Compound, Symmetry, Case, Method, Remark, γ_surf [J/m^2]
Pt2AuZn3, P4/mmm, "(110) surface, 4.0 Å film", PET-OMat-S (machine-learned potential), -, 1.2
LaIr2SnSb(100), "P4/nmm, no. 129", 4.4 Å thin film, HISS+SOC, doubtful: it includes the strain energy of another functional's geometry, 1.0
Pb3CdS4, Imm2, "(100) surface, 4.1 Å film", HSE12+SOC, doubtful: it includes the strain energy of another functional's geometry, 0.1
ScIn2AlN4(11-20), "R3m, no. 160", 7.9 Å thin film, DFT-PBEsol, -, 2.1
cubic CaAuBi(110), -, 4.8 Å thin film, HSE12s, doubtful: it includes the strain energy of another functional's geometry, 0.6
VPdS2(11-20), "P-6m2, no. 187", 4.6 Å thin film, PET-OMAD-S (machine-learned potential), -, 1.2
In2Al3P2As3, C2, "(100) surface, 18.2 Å film", r2SCAN+SOC, doubtful: it includes the strain energy of another functional's geometry, 1.1
MgCd2S3, Cmc21, "(010) surface, 7.1 Å film", DFT-PBEsol, -, 0.4
IrSn2(311), "Fm-3m, no. 225", 9.6 Å thin film, DFT (r2SCAN), -, 1.2
W3CrB4(100), "Imm2, no. 44", 7.7 Å thin film, rev-vdW-DF2, doubtful: it includes the strain energy of another functional's geometry, 4.1
Cu2GeS3(010), "Imm2, no. 44", 16.5 Å thin film, DFT (r2SCAN), -, 0.4
Ra2CaSeO6(110), "Fm-3m, no. 225", 11.7 Å thin film, hybrid DFT (HSE06), doubtful: it includes the strain energy of another functional's geometry, 1.1
L21 ErAg2In(110), -, 4.9 Å thin film, r2SCAN+SOC, doubtful: it includes the strain energy of another functional's geometry, 1.0
Pt2AuAg8(100), "C2/m, no. 12", 14.0 Å thin film, DFT-PBEsol, -, 1.8
GdCrO3, Pnma, "(100) surface, 11.0 Å film", hybrid DFT (HSE06), not the ground state; doubtful: it includes the strain energy of another functional's geometry, 1.6
AuCu2Sn4(10-11), "R-3m, no. 166", 11.2 Å thin film, PET-OMat-S (machine-learned potential), -, 0.5
CaIr2O6, P-31m, "(10-11) surface, 6.6 Å film", DFT (r2SCAN), doubtful, 0.9
Ta5Ru3(110), "P4/mmm, no. 123", 4.5 Å thin film, HISS, doubtful: it includes the strain energy of another functional's geometry, 2.8
Pt2Ni5Ga2(110), "C2/m, no. 12", 6.8 Å thin film, DFT-PBEsol, -, 2.3
Ba2Si(010), "Pnma, no. 62", 10.5 Å thin film, r2SCAN+SOC, doubtful: it includes the strain energy of another functional's geometry, 0.5
Sc2Pt2In(101), "P4/mbm, no. 127", 12.1 Å thin film, hybrid DFT (HSE06), doubtful: it includes the strain energy of another functional's geometry, 1.4
CaLaCuTe3(110), "P21/m, no. 11", 7.7 Å thin film, r2SCAN+rVV10, -, 0.6
BaPd2Au(11-20), "R-3m, no. 166", 11.6 Å thin film, r2SCAN+SOC, doubtful: it includes the strain energy of another functional's geometry, 1.0
PtAu4Ag(010), "Cmc21, no. 36", 7.4 Å thin film, PET-OMAD-S (machine-learned potential), "doubtful: the cells may differ in a second way, such as a distortion that only some of them made, so their differences needn't come from the stated change", 1.1
AuAg4In(100), "C2/m, no. 12", 13.0 Å thin film, PET-OMat-S (machine-learned potential), -, 0.8
RaAg2SnS4(010), "I222, no. 23", 3.6 Å thin film, DFT-PBEsol, -, 0.3
FeRh2Pt(100), "I-4m2, no. 119", 7.6 Å thin film, vdW-DF-C09, doubtful: it includes the strain energy of another functional's geometry, 2.9
LaNi2In(10-10), "R-3m, no. 166", 7.7 Å thin film, DFT (r2SCAN), -, 1.0
Rh2AgZn3(010), "Cmmm, no. 65", 12.7 Å thin film, PET-MAD-S 1.6 (machine-learned potential), -, 1.7
TlNi3O6(010), "C2/m, no. 12", 16.9 Å thin film, hybrid DFT (HSE06), doubtful: it includes the strain energy of another functional's geometry, 0.0
LiMgBN2(100), "I-4m2, no. 119", 11.3 Å thin film, rMS-RPBEl, doubtful: it includes the strain energy of another functional's geometry, 0.6
Ti3Ir2Ge3(10-10), "P-62m, no. 189", 12.2 Å thin film, SOGGA, doubtful: it includes the strain energy of another functional's geometry, 2.4